Computed values

Crystal	Functional	Remark	Energy change of the surface reaction, each species adsorbed on its own [eV]
CH<sub>3</sub>C(C)CHC(CH<sub>3</sub>)CHO* dissociation to CH<sub>3</sub>C(C)CHC(CH<sub>3</sub>)CO* + H* at the (0001) surface of ruthenium	optB88-vdW//rev-vdW-DF2	not checked against measurements	-0.59